First-principles data

the reaction IrO(chd)* → IrO* + chd* on Ir(111), chd: 1,3-cyclohexadiene / harmonic transition-state theory on optB88-vdW//rev-vdW-DF2 (remark: the same calculation in rev-vdW-DF2 missed its lab check on barriers) / decadic logarithm of the forward rate coefficient in s⁻¹ at 200 °C -2.4 / decadic logarithm of the forward rate coefficient in s⁻¹ at 300 °C 0.2 / decadic logarithm of the forward rate coefficient in s⁻¹ at 400 °C 2.0 / log10 of the backward rate constant in site⁻¹ s⁻¹ at 300 °C and unit coverages -5.6
Mo–ligand bond cleavage in Mo((CH3)3CN)(N(CH3)2)* yielding Mo(N(CH3)2)* + (CH3)3CN* on Mo(110) / harmonic transition-state theory on optB88-vdW//rev-vdW-DF2 (remark: the same calculation in rev-vdW-DF2 missed its lab check on barriers; no saddle was found on the path) / decadic logarithm of the forward rate coefficient in s⁻¹ at 200 °C 12.1 / decadic logarithm of the forward rate coefficient in s⁻¹ at 300 °C 12.4 / decadic logarithm of the forward rate coefficient in s⁻¹ at 400 °C 12.7 / log10 of the backward rate constant in site⁻¹ s⁻¹ at 300 °C and unit coverages 10.9
reaction CH3C(C)C(CH3)O* + O* → CH3C(C)C(CH2)O* + OH* on the Ru(0001) surface / harmonic transition-state theory on RPBE//rev-vdW-DF2 (remark: the barrier may be too low, as DFT didn't follow the whole path) / log10(k_f/s⁻¹) at 200 °C, per site at unit coverages -2.3 / log10(k_f/s⁻¹) at 300 °C, per site at unit coverages 0.2 / log10(k_f/s⁻¹) at 400 °C, per site at unit coverages 2.0 / log10 of the backward rate constant in site⁻¹ s⁻¹ at 300 °C and unit coverages 7.4
reaction Rh(cod)(Cp)* → Rh(cyclo[CH2CH2CHCHCH2CHCHCH])(Cp)* + H* on Rh(111) precovered with 5.7 NH per nm², 1.57 nm² cell, cod: 1,5-cyclooctadiene / harmonic transition-state theory on optB88-vdW//rev-vdW-DF2 (remark: the same calculation in rev-vdW-DF2 missed its lab check on clean surfaces' barriers; may be too fast, as any rise to the separated fragments isn't counted) / decadic logarithm of the forward rate coefficient in s⁻¹ at 200 °C -0.8 / decadic logarithm of the forward rate coefficient in s⁻¹ at 300 °C 1.6 / decadic logarithm of the forward rate coefficient in s⁻¹ at 400 °C 3.4 / log₁₀ of the reaction probability per gas-surface collision at 300 °C, without blocking by the layer -5.9